Q: What does HISS give for a substitutional Fe impurity at the Hf site in monoclinic HfO2 (spin-polarized, total moment 6 μB at charge state +2 and 5 μB at charge state +1) (remark: the same atoms are lower as another defect; the spin is unsure; such values missed their lab check)?
A: The lattice relaxation energy in charge state +2, starting from the relaxed structure of charge state +1 is 1.27 eV, the Huang–Rhys factor on the q = +2 potential energy surface, starting from the q = +1 structure is 38, the effective phonon energy ħΩ in charge state +2, along the +2/+1 configuration coordinate is 28 meV, the lattice relaxation energy in charge state +1, starting from the relaxed structure of charge state +2 is 1.39 eV, the Huang–Rhys factor on the q = +1 potential energy surface, starting from the q = +2 structure is 40 and the effective phonon energy ħΩ in charge state +1, along the +2/+1 configuration coordinate is 31 meV.

Task: estimate the HSE06 result for interstitial Si in β-Si3N4 (P63/m) (spin-polarized, total moment 0 μB at charge state -2 and 1 μB at charge state -3) (remark: such values missed their lab check).
Answer: lattice relaxation energy in charge state -2, starting from the relaxed structure of charge state -3 1.40 eV and lattice relaxation energy in charge state -3, starting from the relaxed structure of charge state -2 1.80 eV

Q: What does DD-r2SCAN give for a substitutional Co impurity at the Si site in 4H-SiC (P63mc) (Si_h site, net magnetic moment 3 μB at q = 0 and 4 μB at q = -1, not the lowest-energy form but a metastable one at q = 0) (remark: the spin is unsure; such values missed their lab check)?
A: The lattice relaxation energy in charge state 0, starting from the relaxed structure of charge state -1 is 0.28 eV, the Huang–Rhys factor on the q = 0 potential energy surface, starting from the q = -1 structure is 4.1, the effective phonon energy ħΩ in charge state 0, along the 0/-1 configuration coordinate is 56 meV, the lattice relaxation energy in charge state -1, starting from the relaxed structure of charge state 0 is 0.31 eV, the Huang–Rhys factor on the q = -1 potential energy surface, starting from the q = 0 structure is 4.4 and the effective phonon energy ħΩ in charge state -1, along the 0/-1 configuration coordinate is 60 meV.

Q: What does r²SCAN give for a substitutional Al impurity at the Si site in low quartz (SiO2) (spin-polarized, total moment 1 μB at charge state 0 and 0 μB at charge state -1) (remark: from an extrapolated curve; such values missed their lab check)?
A: The lattice relaxation energy in charge state 0, starting from the relaxed structure of charge state -1 is 0.55 eV and the Huang–Rhys factor on the q = 0 potential energy surface, starting from the q = -1 structure is 8.1.

Q: What does r²SCAN give for S on Si's site next to a vacancy of Si in diamond cubic Si (Fd-3m) (net spin 1 μB at charge +1 and 0 μB at charge 0) (remark: the spin is unsure; a lower electronic state was found; such values missed their lab check)?
A: The lattice relaxation energy in charge state +1, starting from the relaxed structure of charge state 0 is 0.23 eV, the Huang–Rhys factor on the q = +1 potential energy surface, starting from the q = 0 structure is 15, the effective phonon energy ħΩ in charge state +1, along the +1/0 configuration coordinate is 16 meV, the lattice relaxation energy in charge state 0, starting from the relaxed structure of charge state +1 is 0.23 eV, the Huang–Rhys factor on the q = 0 potential energy surface, starting from the q = +1 structure is 15 and the effective phonon energy ħΩ in charge state 0, along the +1/0 configuration coordinate is 15 meV.